Ba3SiS4O (R3m), at a pressure of 1.5 GPa by PBEsol+D3 → mean atomic volume 26 Å³ per atom
CrLa2MgO6 (R-3), -1.6% isotropic strain within the (0001) plane by DFT (PBEsol) → electronic density of states near the Fermi level (within about 0.2 eV) 0.512 states/eV per atom, spin polarization P close to the Fermi level 100 %, largest atomic spin magnetic moment 1.845 μ_B, strain energy 6.474 meV atom⁻¹, half-trace of the in-plane stress tensor (compression negative) -5.481 GPa
PdNiCo10Mn8 (I4/mmm), at a pressure of 5 GPa by DFT (PBEsol) → mean atomic volume 11 Å³ per atom
NiV (Pm-3m) by hybrid DFT (HSE06) → mean atomic volume 13 Å³ per atom
Pb5CdO6, two-dimensional (2D) nanosheet, lattice parameters set to CdSn5O6 values by DFT (LDA) (remark: doubtful) → ionization potential 4.6 eV
Pd2ZrMg (P4/mmm) by LAK → ΔE_f -0.6 eV atom⁻¹
RuMnScGe2 (I-4m2), lattice parameters set to YMnRuGe2 values by DFT (PBEsol) → average nearest-neighbor distance 2.567 Å, ⟨d_NN⟩ (Sc site, 16-fold coordination) 3.195 Å
Cu4W (I4/m) by SevenNet-l3i5 (machine-learned potential) → ΔE_f 0.3 eV atom⁻¹
Cu2NiIr (C2/m), -1% isotropic strain within the (100) plane by HSE12s+SOC → calculated E_gap 0.0 eV
PtMn3N (P-4m2) by DFT (PBEsol) → bulk elastic modulus 179 GPa
PbInScI6 (P312) by DFT (PBEsol) → bulk elastic modulus 15 GPa
C9H5N (P-1), at a pressure of 1 GPa by r²SCAN+D4 → calculated E_gap 3.0 eV